DFT results

Compound & Space group & Method & Result \\
\hline
Ag2CdGeS2TeSe & P1, no. 1 & GGA-PBEsol & G_H 15.46 GPa; Hill-averaged Young's modulus 42.14 GPa; highest Γ-point phonon frequency of the simulation cell 351.3 cm^-1; energy relative to the composition-weighted average of Ag2CdGeS2Te2 and Ag2CdGeS2Se2 in their C2 forms 2.925 meV atom⁻¹; Hill-averaged Poisson ratio 0.362; longitudinal sound velocity v_l (polycrystalline) 3.583 km/s \\
TiRuAl4 & Cmmm, no. 65 & SevenNet-l3i5 (machine-learned potential) & G_H 41.75 GPa; Hill-averaged Young's modulus 110.9 GPa; Hill-averaged Poisson ratio 0.328; longitudinal sound velocity v_l (polycrystalline) 6.497 km/s; isotropic aggregate V_S 3.284 km/s; θ_D from the mean sound velocity 415.4 K \\
HfV2Mo3 & Cmmm & PET-MAD-S 1.6 (machine-learned potential) & G_H 56.86 GPa; Hill-averaged Young's modulus 152.9 GPa; Hill-averaged Poisson ratio 0.345; longitudinal sound velocity v_l (polycrystalline) 4.908 km/s; isotropic aggregate V_S 2.389 km/s; θ_D from the mean sound velocity 318.6 K \\
La6As2SbBiP2 & C2/m, no. 12 & MACE-MPA-0 (machine-learned potential) & G_H 38.24 GPa; Hill-averaged Young's modulus 93.91 GPa; highest Γ-point phonon frequency of the simulation cell 217.3 cm^-1; energy relative to the composition-weighted average of La6As2SbBi3 and La6As2SbP3 in their C2/m forms 39.02 meV atom⁻¹; Hill-averaged Poisson ratio 0.228; longitudinal sound velocity v_l (polycrystalline) 4.214 km/s \\
TaNiSi4 & R-3m, no. 166 & PET-OMat-S (machine-learned potential) & G_H 63.23 GPa; Hill-averaged Young's modulus 164.6 GPa; elastic stiffness coefficient c11 197.0 GPa; elastic stiffness coefficient c12 105.7 GPa; elastic stiffness coefficient c13 91.72 GPa; elastic stiffness coefficient c33 281.0 GPa \\
LaAgOS (lanthanum silver oxysulfide) & P4/nmm, no. 129 & GGA-PBEsol & G_H 40.96 GPa; Hill-averaged Young's modulus 105.7 GPa; elastic stiffness coefficient c11 166.6 GPa; elastic stiffness coefficient c12 58.50 GPa; elastic stiffness coefficient c13 58.38 GPa \\
AgGaGeSe4 & I-4 & PET-OMat-S (machine-learned potential) & G_H 17.10 GPa; Hill-averaged Young's modulus 43.04 GPa; elastic stiffness coefficient c11 43.44 GPa; elastic stiffness coefficient c12 19.06 GPa; elastic stiffness coefficient c13 24.40 GPa; elastic stiffness coefficient c33 45.75 GPa \\
VPd & P4/mmm, no. 123 & MACE-MPA-0 (machine-learned potential) & G_H 77.76 GPa; Hill-averaged Young's modulus 203.8 GPa; elastic stiffness coefficient c11 320.5 GPa; elastic stiffness coefficient c12 82.84 GPa; elastic stiffness coefficient c13 128.5 GPa; elastic stiffness coefficient c33 290.6 GPa \\